First-principles data

* FeMn (Pm3̄m, #221), (110) surface plane, 5.9 Å film: r2SCAN mean nearest-neighbor separation 2.464 Å, film thickness measured between the outermost atomic centers 4.605 Å
* In₂GaP₃ (Imm2, #44), (010) surface plane, 12.1 Å film: r2SCAN mean nearest-neighbor separation 2.430 Å, film thickness measured between the outermost atomic centers 10.42 Å, smallest interatomic separation 2.366 Å
* PbHfS₃ (Pnma, #62), (010) surface plane, 7.6 Å film: PBE mean nearest-neighbor separation 2.454 Å, film thickness measured between the outermost atomic centers 7.343 Å, smallest interatomic separation 2.365 Å
* TaNbC, slab cut parallel to the (112̄0) plane, about 9 Å thick, with W for the outermost Ta: PBEsol mean nearest-neighbor separation 2.116 Å, thickness d from the bottommost to the topmost atom 7.688 Å, distance from a substituted site to the nearest host atom in the film 2.040 Å
* Ru₅Rh₂ (C2/m, #12), (100) surface plane, 4.4 Å film: r2SCAN mean nearest-neighbor separation 2.501 Å, film thickness measured between the outermost atomic centers 3.442 Å, smallest interatomic separation 2.458 Å
* Pb4SnSe4Te (R3m), (11-20) surface, 4.3 Å film: PBEsol mean nearest-neighbor separation 2.808 Å, film thickness measured between the outermost atomic centers 2.338 Å, smallest interatomic separation 2.714 Å
* ordered In₀.₄Al₀.₆P (Imm2, #44), (100) surface plane, 4.0 Å film: PBEsol mean nearest-neighbor separation 2.338 Å, film thickness measured between the outermost atomic centers 2.551 Å, smallest interatomic separation 2.294 Å
* GeCrTe3 (R-3), sheet, 1 layer: r2SCAN+D3(BJ) mean nearest-neighbor separation 2.585 Å, thickness d from the bottommost to the topmost atom 3.472 Å, unit-cell parameter a 6.851 Å
* HfSbCl (P3m1, #156), isolated sheet, 1 layer: PBE+D3(BJ) mean nearest-neighbor separation 2.742 Å, thickness d from the bottommost to the topmost atom 4.175 Å, unit-cell parameter a 3.257 Å
* CdCl₂ (cadmium chloride) (P4̄m2, #115), isolated sheet, 1 layer: PBE+D3(BJ) mean nearest-neighbor separation 2.499 Å, thickness d from the bottommost to the topmost atom 3.035 Å, unit-cell parameter a 3.971 Å
* Ta₃CN₂ (Cm, #8), (010) surface plane, 5.9 Å film: PBEsol mean nearest-neighbor separation 2.089 Å, film thickness measured between the outermost atomic centers 4.264 Å, smallest interatomic separation 2.006 Å
* ordered Zr₀.₅Ti₀.₅N (Pmmn, #59), (010) surface plane, 6.6 Å film: PBEsol mean nearest-neighbor separation 2.115 Å, film thickness measured between the outermost atomic centers 4.590 Å, smallest interatomic separation 2.000 Å